Simulation summary

formula & symmetry & case & method & result \\
\hline
HfBi & Cmcm & - & rev-vdW-DF2 & theoretical density 13.16 g cm⁻³; energy relative to competing phases -3 meV atom⁻¹; N(E$_{F}$) 0.52 per eV per atom \\
intermetallic KPd$_{2}$Pb$_{2}$ & I4/mmm & - & r²SCAN & magnetization M 0.00 μB per atom \\
intermetallic LaPt & Cmcm & - & r²SCAN & shear modulus μ 22 GPa; Young's modulus E 61 GPa \\
BiSb$_{3}$Te$_{6}$ & R3m & - & AMSET without the carriers' screening of phonons (r2SCAN's bands fitted to HSE06's, with spin-orbit coupling) & polar optical phonon scattering rate of holes in the pure crystal at 600 K 53.4 per ps \\
intermetallic Ba$_{5}$Zn$_{6}$ & Cmmm & - & r2SCAN, intrinsic part, bands filled at 300 K & r²SCAN intrinsic SHC for a spin current polarized along its flow direction 200 ħ/e S/cm; r2SCAN SHC 269 ħ/e S/cm \\
niobium telluride NbTe$_{2}$ & P6$_{3}$mc & gap: HSE06, wavelength: 365, period: 100, width: 30, height: 225 & r2SCAN, with independent particles & film refractive index at 365 nm 3.96; k (film, λ = 365 nm) 2.06 \\
intermetallic MgPt$_{3}$Ga$_{3}$ & R$\bar{3}$ & - & r²SCAN & enthalpy of formation -0.72 eV atom⁻¹ \\
intermetallic Hf$_{3}$Sn & Cmcm & - & r²SCAN & enthalpy of formation -0.25 eV atom⁻¹ \\
intermetallic SmZn$_{2}$ & Imma & - & r²SCAN & enthalpy of formation -0.43 eV atom⁻¹ \\
hafnium sulfide HfS$_{2}$ & Pnma & temperature: 300, mass of: Hf, mass: 47.9 & Boltzmann equation in r2SCAN, with Hf's mass set to 47.9 & orientation-averaged phonon thermal conductivity at 300 K from the Boltzmann transport equation using r²SCAN and a modified mass for one element 3.33 W/(m·K); phonon thermal conductivity κ$_{ph}$ in the highest-κ direction at 300 K, from the Boltzmann equation with r2SCAN and a modified mass for one element 4.30 W/(m·K); lattice thermal conductivity along the least conductive direction at 300 K (BTE, r2SCAN, one element's atomic mass modified) 2.47 W/(m·K); κ$_{lat}$ anisotropy ratio (max/min) at 300 K from the r2SCAN phonon BTE with mass substitution on a single element 1.74; mean phonon thermal conductivity of the isotopically pure crystal at 300 K from the Boltzmann transport equation in r2SCAN, with the mass of one element altered 3.34 W/(m·K); mean relative phonon linewidth at 300 K (BTE, r2SCAN, one element's mass changed) 2.80 % \\
BaGeSi$_{3}$O$_{9}$ & P$\bar{6}$c2 & - & r²SCAN & V/N 12.9 Å^3/atom \\
AgAl$_{2}$AsSe$_{2}$ & I$\bar{4}$m2 & (001) face & r2SCAN+rVV10 & IP 5.15 eV \\
scandium iron carbide Sc$_{2}$FeC$_{2}$ & C2/m & - & time-dependent r2SCAN & main peak position of the TDDFT energy-loss function 19.3 eV \\
defect chalcopyrite ZnGa$_{2}$Se$_{4}$ & - & - & r2SCAN+rVV10 & V/N 23.7 Å^3/atom \\
InAsS$_{4}$ & P2/m & - & r2SCAN+rVV10 & V/N 21.3 Å^3/atom \\
CdZnGe$_{2}$P$_{4}$ & I$\bar{4}$ & - & r²SCAN & r2SCAN-calculated ε$_{inf}$ 10.74 \\
Tm3Fe2Ge3 & Cmcm & - & PBEsol & enthalpy of formation -0.69 eV atom⁻¹ \\
BaIrSi & P4/nmm & - & optB86b-vdW & magnetization M 0.00 μB per atom \\
MgZnTeSe & R3m & - & r2SCAN+rVV10 & maximum directional lattice thermal conductivity at 300 K from the Boltzmann transport equation with r2SCAN 14.99 W/(m·K) \\
Cu$_{3}$PS$_{4}$ & Pmn2$_{1}$ & - & QSGW with the vertex & vertex-corrected QSGW band gap 2.38 eV; smallest direct gap in vertex-corrected quasiparticle self-consistent GW 2.43 eV \\
HfTeSe$_{4}$ & P2/m & - & r2SCAN's bands fitted to HSE06's (with spin-orbit coupling) & E$_{g}$ used (HSE06+SOC) 1.08 eV \\
intermetallic ReRu$_{3}$ & P6$_{3}$/mmc & (0001) face & r²SCAN & surface energy 2.92 J/m^2 \\
Cu2BeSiTe4 & I-4 & (110) surface & r2SCAN+rVV10 & surface energy 0.64 J/m^2 \\
In3GaO6 & R-3 & no spin & r²SCAN & V/N 12.2 Å^3/atom \\
Ag$_{2}$CdSiTe$_{3}$S & P1 & - & an independent-particle absorption spectrum (r2SCAN, shifted to HSE06's gap) & calculated absorption onset offset E$_{onset}$ − E$_{g}$ 0.18 eV; birefringence value (Δn) at λ = 589 nm 0.146; refractive index n (λ = 589 nm) 3.23 \\
yttrium nickel aluminum germanide Y$_{3}$NiAl$_{3}$Ge$_{2}$ & P$\bar{6}$2m & - & anisotropic Eliashberg theory in r2SCAN & superconducting transition temperature from anisotropic Eliashberg theory in r2SCAN, including any correction for spin-orbit coupling 0.5 K \\
magnesium zinc telluride Mg$_{3}$ZnTe$_{4}$ & P$\bar{4}$3m & - & Boltzmann equation in r2SCAN & coherence fraction κ$_{C}$/(κ$_{P}$ + κ$_{C}$) at 300 K from r2SCAN BTE calculations 0.98 %; ratio of κ$_{L}$ in the most conductive direction to that in the least conductive at 300 K (Boltzmann transport, r²SCAN) 1.00; r2SCAN BTE phonon thermal conductivity κ$_{ph}$ in the direction of poorest heat conduction at 300 K 11.65 W/(m·K); mean relative phonon linewidth at 300 K (BTE, r2SCAN) 0.92 %; κ$_{l}$,avg (300 K, phonon BTE, r2SCAN) 11.65 W/(m·K) \\
CrVO4-type TiPO$_{4}$ & Cmcm & wavelength: 193 & HSE06 with independent particles & HSE06 absorption coefficient at 193 nm 27.99 per μm; ε$_{∞}$ (HSE06-IPA) 3.20; V$_{d}$ (HSE06 bands) 37.2 \\
rhodium germanide Rh$_{3}$Ge$_{5}$ & P2$_{1}$/c & - & r²SCAN & bulk modulus B 138 GPa \\
tantalum molybdenum nitride TaMoN & P4/nmm & - & PBEsol & enthalpy of formation -0.90 eV atom⁻¹ \\
MgF2 & Pbcn & (110) surface & r²SCAN & surface energy 0.81 J/m^2 \\
strontium calcium aluminum nitride SrCa$_{2}$AlN$_{3}$ & P2$_{1}$/c & - & DD-RSH-CAM with spin-orbit coupling & calculated energy band gap 3.78 eV \\